The etch step (*Si)2(*SiH)SiF + HF(g) → (*Si)(*SiH)SiF2 + *SiH (HF breaking the Si-Si back bond; biaxially strained by -2%) on H/Si(100)-(2×1) with H-Si-Si-H dimers (cell area 1.14 nm²) was studied in r2SCAN+rVV10, where its change in surface-normal dipole per cell at the TS vs. the pre-reaction surface (outward positive) equals -0.09 e Å, its net charge on the reacting F atom at the transition state from Hirshfeld population analysis equals -0.13 e, its net charge on the reacting H atom at the transition state from Hirshfeld population analysis equals 0.05 e and its Δμ$_z$ per cell (surface with adsorbed products − initial surface, z pointing out of the surface) equals -0.10 e Å.